First-principles data

α-cristobalite SiO2(101) with 4.9 single silanols per nm², band of the Hf-O stretch of OH bonded to Hf (mixed with the bend of OH bonded to Hf; the 2nd highest in wavenumber of 3 such; one mode per cell) at the reacting site before the step Hf-O-H* + SiH(NMe2)3 → Hf-O-SiH(NMe2)2* + HNMe2 (earlier: HfCl4 binds at O-H and loses Cl as HCl, then H2O replaces the grafted group's Cl with OH, releasing HCl (three times)), 1.6 nm² cell / rev-vdW-DF2 (remark: not checked against measurements; less sure, as it couples to atoms that were held) / infrared intensity (per cell, field normal to the surface): 1.1 km/mol